Simulation summary

Crystal	Space group	Method	Remark	CBM effective mass [m₀]
Sc2SSeTe	P21/m	r2SCAN+D3(BJ)	-	0.73
CaMg₃H₄As₄	P2, no. 3	vdW-DF-cx	-	0.17
Hf3S5Se	Cm	rVV10	doubtful	0.60
Al₂AsP	R3m, no. 160	PBEsol	-	0.32